DFT results

When CaMgPd6 in P4/mmm is calculated with PBEsol, the intrinsic resistivity at 300 K is 15 μΩ cm.

When Mg₃Sn₃Zn₂O₈ in P4mm, tetragonal is calculated with PBEsol, the calculated smallest valence-to-conduction band gap at the same k-point is 1.406 eV.

When ScAu₄ in I4/m, tetragonal (+2.4% uniaxial strain along [110], other dimensions held) is calculated with r2SCAN, the mean NN distance is 2.899 Å, the min. Au–1NN distance is 2.891 Å and the distance from gold to the furthest atom in its first coordination sphere is 3.084 Å.

When Ta5Si in R-3m is calculated with vdW-DF2, the average volume per atom is 19 A^3/atom.

When Na₂Cu₂TiTe₄ in C2/m, monoclinic is calculated with PBEsol, the Θ_D (elastic) is 179.2 K.

When La2GeMoO8 in I-4 (+2.4% biaxial strain in the (001) plane, other dimensions held) is calculated with r2SCAN+SOC, the calculated smallest valence-to-conduction band gap at the same k-point is 2.869 eV.

We ran BLYP on ZrTaNbSi₆ in P2, monoclinic and found that its enthalpy of formation is -0.2 eV/atom.

We ran HSEsol on MgZr2C in R3m and found that its electronic DOS in a window of about ±0.2 eV centered on the Fermi energy is 0.510 states/eV per atom and its mean carrier speed at the Fermi energy is 3.689 10⁵ m/s.

We ran HSE12 on Ag₃SbO₄ in P-43n, cubic (-1% uniaxial strain along [110]) and found that its strain energy is 0.150 meV/atom and its axial stress under uniaxial loading (tensile positive) is -0.300 GPa.

We ran r2SCAN+rVV10 on Ra2YMoO6 in Fm-3m (-0.75% biaxial strain in the (001) plane) and found that its average volume per atom is 15 A^3/atom.

When HgAlSI in P3m1, trigonal is calculated with PBEsol (remark: doubtful), the direction-averaged n(0) is 2.464.

When GaAlAsSb in Pmm2, orthorhombic is calculated with PBEsol, the lowest optical-branch frequency at the BZ center (negative for an imaginary mode) is 62.27 cm⁻¹, the average lattice thermal conductivity at room temperature is 29.93 W m⁻¹ K⁻¹ and the directionally averaged lattice thermal conductivity at room temperature without isotope scattering is 30.38 W m⁻¹ K⁻¹.